Calculated properties

- Mg3Nb2O8 (C2/m), -3% uniaxial strain along [100], other dimensions held: DFT-PBEsol median of the optical transition energies 8.172 eV, ΔE vs. the undeformed cell 7.922 meV per atom, stress along the uniaxial loading direction (positive for tension) -6.822 GPa
- tetragonal H1 Na1 O1 (P4/nmm): r²SCAN+D3(BJ) median of the optical transition energies 11.91 eV
- double perovskite tricalcium tungstate, uniaxially strained by +1.2% along [100]: DFT-r2SCAN median of the optical transition energies 8.346 eV, ΔE vs. the undeformed cell 0.848 meV per atom, stress along the uniaxial loading direction (positive for tension) 2.023 GPa
- rhombohedral N9 Sb1 (R-3), at p = 1 GPa: r²SCAN+D3(BJ) median of the optical transition energies 5.783 eV
- wadsleyite (Mg2SiO4) (Imma), at 20 GPa: EV93 median of the optical transition energies 13.95 eV
- KNbO3 (Pm-3m), +0.5% uniaxial strain along [001]: DFT-r2SCAN median of the optical transition energies 5.479 eV, ΔE vs. the undeformed cell 0.328 meV per atom, stress along the uniaxial loading direction (positive for tension) 1.936 GPa
- rhombohedral Hf2 S6 Ti1 (R-3), at p = 2 GPa: rev-vdW-DF2 median of the optical transition energies 2.499 eV
- SnZnGe2O6 (R3): r²SCAN+rVV10 median of the optical transition energies 8.412 eV
- RbMgBiCl6 (P312), at 4.5 GPa: SCAN median of the optical transition energies 8.876 eV
- hexagonal barium fluoride (P6_3/mmc), at p = 4 GPa: HSE06+BSE median of the optical transition energies 11.99 eV
- monoclinic silver pyrosilicate (P2/c), +3% uniaxial deformation along [010], cell otherwise fixed: DFT-PBEsol median of the optical transition energies 4.598 eV, ΔE vs. the undeformed cell 3.137 meV per atom, stress along the uniaxial loading direction (positive for tension) 2.747 GPa
- monoclinic ordered Hf2Zr0.5Ti0.5N2O3 (Cm), at p = 2 GPa: DFT-PBEsol median of the optical transition energies 6.555 eV
- YBiO2Te (P21/m): DFT-PBEsol median of the optical transition energies 3.994 eV, reciprocal of the direction-averaged inverse hole effective mass 0.376 m_0
- tetragonal Cr1 O6 Sr2 Ta1 (P4/mcc): GW (G0W0 from r²SCAN) (remark: not the ground state) median of the optical transition energies 8.899 eV
- LuScC3N6 (R3): DFT-r2SCAN median of the optical transition energies 6.713 eV
- Mg2AsN3 (Cmc21), +2.25% shear strain between [100] and [001]: DFT-PBEsol median of the optical transition energies 7.489 eV, ΔE vs. the undeformed cell 1.493 meV per atom, tangential stress 1.759 GPa